Computed values

InAlSb2 [P-4m2] (+2.4% uniaxial strain along [001]) was studied in DFT-r2SCAN, where its lowest optical phonon at the zone centre (negative if imaginary) equals 54.54 cm⁻¹.